First-principles data

With DFT (r2SCAN), we obtain for orthorhombic CuPdGaO4 in Imma, orthorhombic an electron effective mass for density of states calculations of 0.75 m0, a N_c at 300 K of 1.6e+19 per cm³, an energy difference between the first and second conduction bands of 0.51 eV, an effective mass of holes of 3.4 m0, a density-of-states mass m_d* for holes of 4.2 m0 and a VB effective density of states at 300 K of 2.2e+20 per cm³.
Calculations on Cs2AgIrF6 in Fm-3m with DFT (r2SCAN) yield an electron effective mass for density of states calculations of 1.7 m0, a N_c at 300 K of 5.5e+19 per cm³, an energy difference between the first and second conduction bands of 1.34 eV, an effective mass of holes of 35 m0, a density-of-states mass m_d* for holes of 50 m0 and a VB effective density of states at 300 K of 8.8e+21 per cm³.